1. La2ScPd3Sn4 intermetallic [P-4m2, no. 115]: r2SCAN meta-GGA interband ε_2 at 0.5 eV 51, interband ε_2 at 0.75 eV 24, interband ε_2 at 1 eV 23, interband ε_2 at 1.25 eV 23, interband ε_2 at 1.5 eV 20, interband ε_2 at 2 eV 15